| compound | case | method | remark | result |
|---|---|---|---|---|
| α-cristobalite SiO2(101) with 4.9 Q3 silanols (single Si-OH) per nm² | reaction O-AlMeCl* + NH3 → O-AlCl(NH2)* + CH4 (co-reactant's ligand exchange; following O-H* + AlMe2Cl → O-AlMeCl* + CH4; the grafted Al is bonded to one O and one OH of the surface), surface cell area 1.63 nm² | r²SCAN+rVV10 | this method missed its lab check on barriers; the saddle covers only part of the step | activation barrier (from the adsorbed state) 1.29 eV; transition-state energy (relative to the separated reactants) 0.03 eV; reverse barrier (from the adsorbed products) 1.09 eV |
| Si(001)-(2×1)-Cl surface | reaction SiCl2(g) + Cl* → SiCl3* (insertion in a surface bond) at a surface Ge atom next to Ge, surface cell area 2.36 nm² | r²SCAN+rVV10 | not checked against measurements | activation barrier (from the adsorbed state) 0.19 eV; transition-state energy (relative to the separated reactants) -0.13 eV; reverse barrier 1.92 eV; overall barrier (largest rise from any state to a later one) 0.19 eV |
| a-TiO2 (4.1 OH/nm²) | reaction HfCpCl3 → Hf(C5H5)Cl2* + Cl* (HfCpCl3 = trichloro(cyclopentadienyl)hafnium), 1.46 nm² surface unit cell | HSE06-D3(BJ)//r²SCAN+rVV10 | r2SCAN+rVV10 missed its lab check on barriers; one patch of a glass that a learned potential made; the saddle may be that of another motion | activation barrier (from the adsorbed state) 0.36 eV; transition-state energy (relative to the separated reactants) -1.66 eV |
| otherwise H-terminated Si(110) | reaction SiH2CH3* + H* → SiH2* + CH4(g) (elimination from an adsorbed fragment; the group's CH3 leaves with the other site's H) at two bonded surface atoms (Si-SiH2CH3 and Si-H), 1.25 nm² surface cell | r²SCAN+rVV10 | not checked against measurements | activation barrier 2.87 eV |